First-principles data

We ran PBEsol ΔSCF on r2SCAN+rVV10 geometries on an O atom (bonded to C, and to Hf of the surface) of intact adsorbed acetic acid on hydroxylated monoclinic HfO₂(001) surface (7.6 bridging OH/nm²) (surface coverage 0.95 nm⁻²) (remark: its lab check passed, but had no case like this; at best metastable, as a reacted form is lower) and found that its O 1s binding energy (referenced to the vacuum level of the adsorbate-free surface, calibrated to one measured line) is 537.86 eV and its O 1s chemical shift referenced to the substrate's own O 1s line is 2.46 eV. We ran HSE06 ΔSCF on r2SCAN+rVV10 geometries on a surface O atom (bonded to H and Si, and to Ga of the adsorbate; level with the adsorbate-free surface's top heavy atom) beside the adsorbed product of the step O-GaEt2* → O-Ga(CH2CH2)* + C2H6 (earlier: GaEt3 binds at O-H and loses Et as C2H6) on (101)-oriented α-cristobalite SiO₂ with a single-silanol surface concentration of 4.9 × 10¹⁴ cm⁻² (surface coverage 0.61 nm⁻²) (remark: its lab check passed, but had no case like this; the product may have lower forms) and found that its O 1s binding energy (referenced to the vacuum level of the adsorbate-free surface, calibrated to one measured line) is 539.70 eV and its O 1s chemical shift referenced to the substrate's own O 1s line is 1.75 eV. When an O atom (in CH4AlO; bonded to H and Al, and to La of the surface; accepting 2 H bonds from O) of the adsorbed product of the step O-AlMe2* + H2O → O-AlMe(OH)* + CH4 (earlier: AlMe3 monomer binds at O-H and loses Me as CH4) on hexagonal La₂O₃(0001) hydroxylated to 10.0 OH groups/nm² (surface coverage 0.83 nm⁻²) is calculated with HSE06 ΔSCF on r2SCAN+rVV10 geometries (remark: its lab check passed, but had no case like this; one of several forms of this termination; the surface is metastable, as it has a lower form; the product may have lower forms; a little less sure, as it converged slowly), the O 1s binding energy (referenced to the vacuum level of the adsorbate-free surface, calibrated to one measured line) is 535.87 eV. When a surface O atom (bonded to H and Zn, and to B of the adsorbate; donating an H bond to O; level with the adsorbate-free surface's top heavy atom) beside the adsorbed product of the step O-H* + BCl3 → O-BCl2* + HCl on hydroxylated wurtzite ZnO(10-10) with 3.0 on-top OH, 3.0 μ-OH and 3.0 H₂O per square nanometre (surface coverage 0.75 nm⁻²) is calculated with HSE06 ΔSCF on r2SCAN+rVV10 geometries (remark: its lab check passed, but had no case like this; the product may have lower forms), the O 1s binding energy (referenced to the vacuum level of the adsorbate-free surface, calibrated to one measured line) is 537.90 eV and the O 1s chemical shift referenced to the substrate's own O 1s line is 2.95 eV.